Calculated properties

formula & system & functional & remark & ¹⁷O QCC (C_Q) [MHz] & quadrupole asymmetry parameter η \\
\hline
InGaZnO4 in the amorphous state & O atom (bonded to 1 Ga and 3 Zn; to 1 Ga and 2 Zn without the defect; 3.44 Å from the defect) at interstitial H (charge -1; as a hydroxyl; nearest metals Zn at 2.4 Å, Zn at 2.5 Å, Zn at 2.6 Å, In at 2.6 Å and Ga at 2.8 Å) & DFT-r2SCAN & such values missed their lab check; a learned potential made the glass; it may ionize in a larger cell; metals trap two of the electrons, and in HSE06 such forms are almost never as stable as charge +1 & -3.72 & 0.62 \\